{"compound": "GeO2", "space_group": "C2/m", "method": "r²SCAN", "average nearest-neighbor distance at the 6-coordinate Ge site [Å]": 1.898}
{"compound": "Ge₃Sn₃S₄Se₂", "space_group": "C2/m, no. 12", "method": "PBEsol", "average nearest-neighbor distance at the 6-coordinate Ge site [Å]": 2.738}
{"compound": "GeSn2S4Se2", "space_group": "C2/m", "method": "HSE06+D3", "average nearest-neighbor distance at the 6-coordinate Ge site [Å]": 2.510}
{"compound": "GeWSSe3", "space_group": "Pm", "method": "r2SCAN+rVV10", "average nearest-neighbor distance at the 6-coordinate Ge site [Å]": 2.592}